Computed values

At the DFT-r2SCAN level, monoclinic Nb$_{3}$Mo$_{7}$ [C2/m] shows a 4d orbital population per Nb atom (occupied states) of 4.2, a normalized first moment of the occupied Nb 4d projected density of states about E$_{F}$ of -2.40 eV, a 4d orbital population per Mo atom (occupied states) of 5.2 and a normalized first moment of the occupied Mo 4d projected density of states about E$_{F}$ of -2.46 eV.
At the r²SCAN+rVV10 level, monoclinic YAlSe$_{3}$ [Pm] shows a ΔE$_{f}$ of -1.53 eV per atom.